Computed values

With HSE06+D3, we obtain for the osmium oxide OsO$_4$ [#121] (at a pressure of 8 GPa) a lowest optical phonon frequency at Γ (imaginary shown as negative) of 173.5 1/cm.
With PBEsol+D3, we obtain for BaSiF$_6$ [#225] a ΔH$_f$ of -3.53 eV per atom. In the lab, BaSiF6 (R-3m) shows a formation enthalpy of -2894 kJ/mol (298 K).